First-principles data

HSE06 (relaxed in HSE06) + transition-state theory with r2SCAN prefactors predicts that a-InGaZnO4 containing one V_O (N = 168 atoms, sample 8) (remark: a learned potential made the glass; not checked against measurements; corrected for the glass's own relaxation; a lower path may be missing) has an activation energy for defect diffusion (charge +2, 100–400 °C) of 1.39 eV and a log10 of the diffusion pre-exponential factor D0 in cm²/s, charge state +2, 100 to 400 °C of -1.3.